DFT results

| Compound | Case | Theory | Remark | Result |
|---|---|---|---|---|
| amorphous In-Ga-Zn oxide (In:Ga:Zn = 5:1:3) | O atom (bonded to 4 In; 3.09 Å from the defect) at an O vacancy holding two H (charge +2; as one H on metal and a hydroxyl; the missing O was bonded to 2 In and 2 Zn; nearest metals In at 1.9 Å, Zn at 2.1 Å, Zn at 2.2 Å, In at 2.6 Å and Zn at 3.7 Å) | LAK on r2SCAN geometries | such values missed their lab check; a learned potential made the glass | electric quadrupole coupling constant C_Q of the O-17 nucleus 1.97 MHz |
| Si(100)-(2×1), with one F on each dimer atom | surface Si atom (bonded to F and 2 Si, and to F of the adsorbate; 1.5 Å below the adsorbate-free surface's top heavy atom) beside reacted hexafluorobutadiene (split into C4F5 (on Si) and F (on Si)), coverage 0.85 per nm² | HSE06 ΔSCF on r2SCAN+rVV10 geometries | its lab check passed, but had no case like this; other products may be lower | Si 2p3/2 BE (vs. E_vac of the adsorbate-free surface, one-point calibration to experiment) 108.00 eV; ΔE_B(Si 2p3/2) relative to the substrate line 2.28 eV |
| wurtzite BeO with Zn on 25% of the cation sites | stress-free, one quasi-random Be36Zn12O48 cell | r²SCAN | not checked against measurements | unit-cell parameter a 2.830 Å; unit-cell dimension along the c axis 4.581 Å |
| intact O2 molecule in the interstitial space of amorphous In–Ga–Zn oxide (In/Ga/Zn = 1/1/2) | at a void-edge site hosting molecular O2 (S = 1) at q = 0, neither O coordinated to a metal | HSE06 (relaxed in HSE06) | a learned potential made the glass; not checked against measurements, and a related check on crystals missed; one site in one model; includes a lasting rearrangement of the glass | E_c − ε(0/-2) 0.60 eV; E_c − ε(0/-1) 0.67 eV; E_c − ε(-1/-2) 0.54 eV |